We ran MACE-MPA-0 (machine-learned potential) on the (0 0 1) surface plane of CaBi$_{2}$ (Cmcm) (film thickness 4.5 Å) and found that its surface energy is 0.42 J/m^2.

When the (1 0 0) surface plane of FeCoNi (C2/m) (film thickness 5.9 Å) is calculated with MEAM (force field), the surface energy is 1.79 J/m^2.

We ran DFT (r2SCAN) on chalcopyrite silver gallium disulfide (I$\bar{4}$2d) and found that its a-axis length is 5.757 Å and its unit-cell parameter c is 10.39 Å. When AgGaS2 (I-42d) is measured, a = 5.755 Å.

When the (11$\bar{2}$0) surface plane of NiAs-type titanium monoarsenide (P6$_{3}$/mmc) (film thickness 3.6 Å) is calculated with DFT-PBEsol, the density of states within about 0.4 eV of the Fermi energy is 0.689 states/eV per atom.

We ran DFT (LDA) on InGaAlN$_{3}$ (Cm) and found that its calculated largest E$_{g}$ near the Fermi energy is 1.196 eV and its calculated energy separation between the highest filled and lowest empty states is 1.196 eV.

We ran DFT (LDA) on ZnCd$_{3}$TeSe$_{3}$ (R3m) and found that its bulk modulus B is 57 GPa.

We ran revPBE on a sheet of Sn3TeSe5 (remark: doubtful) and found that its IP is 5.84 eV.

We ran RPBE on the (1 0 0) surface plane of TaV (P2$_{1}$/m) (film thickness 11.0 Å) and found that its density of states within about 0.2 eV of the Fermi energy is 1.556 states/eV per atom.